Calculated properties

[LAK on r²SCAN geometries] amorphous In-Ga-Zn-O (In:Ga:Zn = 1:1:2), O atom (bonded to 1 In and 3 Zn; 3.40 Å from the defect) at interstitial H (charge -1; as a hydroxyl; nearest metals Zn at 2.4 Å, Zn at 2.5 Å, In at 2.7 Å, Zn at 2.8 Å and Zn at 3.3 Å) (remark: such values missed their lab check; a learned potential made the glass; metals trap two of the electrons, and in HSE06 such forms are almost never as stable as charge +1; includes a lasting rearrangement of the glass; the sign means little, as η is near 1): quadrupole coupling C_Q of ¹⁷O = 1.81 MHz
[HSE06 on r²SCAN geometries] amorphous ternary oxide containing indium and gallium in a mole ratio of 1 to 2, O atom (bonded to 2 In and 1 Ga; to 2 In and 2 Ga without the defect; 2.31 Å from the defect) at an O vacancy holding two H (charge +2; as one H on metal and a hydroxyl; the missing O was bonded to 1 In and 2 Ga; nearest metals Ga at 1.8 Å, In at 2.1 Å, Ga at 2.2 Å, In at 3.3 Å and Ga at 3.6 Å) (remark: such values missed their lab check; a learned potential made the glass; the structure isn't a minimum in HSE06): quadrupole coupling C_Q of ¹⁷O = 5.37 MHz
[r2SCAN] amorphous In-Ga-Zn-O (In:Ga:Zn = 1:3:2), O atom (bonded to 1 In, 1 Ga and 2 Zn; 3.32 Å from the defect) at an O vacancy (charge +2; the missing O was bonded to 1 In, 1 Ga and 1 Zn; nearest metals In at 2.4 Å, Zn at 2.4 Å, Ga at 3.2 Å, Ga at 3.3 Å and In at 3.4 Å) (remark: such values missed their lab check; a learned potential made the glass; includes a lasting rearrangement of the glass): quadrupole coupling C_Q of ¹⁷O = -2.52 MHz, field-gradient asymmetry η = 0.86
[r2SCAN] amorphous InGaZnO4, O atom (bonded to 1 In, 1 Ga and 1 Zn; 2.20 Å from the defect) at interstitial H (charge -1; as a hydroxyl; nearest metals Ga at 2.5 Å, Ga at 2.5 Å, Ga at 2.8 Å, Ga at 2.9 Å and In at 3.0 Å) (remark: such values missed their lab check; a learned potential made the glass; metals trap two of the electrons, and in HSE06 such forms are almost never as stable as charge +1; includes a lasting rearrangement of the glass): quadrupole coupling C_Q of ¹⁷O = 3.02 MHz, field-gradient asymmetry η = 0.84